Simulation summary

Mg2B24C in P-4n2, holes | HSE06 + SOC | maximum power factor per unit relaxation time (PF/τ) at 300 K 24 ×10¹⁰ W/(m K² s) | maximum power factor per unit relaxation time (PF/τ) at 600 K 50 ×10¹⁰ W/(m K² s) | maximum power factor per unit relaxation time (PF/τ) at 900 K 69 ×10¹⁰ W/(m K² s)